First-principles data

- zinc-blende InAs (space group F-43m), boron substitutional on indium (BIn), uncharged defects at 1E20/cm3, 300 K, relaxation-time approx.: HSE06 (partly with r²SCAN force constants) + T-matrix and Boltzmann transport (remark: the same calculation in r2SCAN missed its lab check) phonon frequency (below which 50% of the heat is carried) 0.98 THz, phonon mean free path (below which 50% of the heat is carried) 440 nm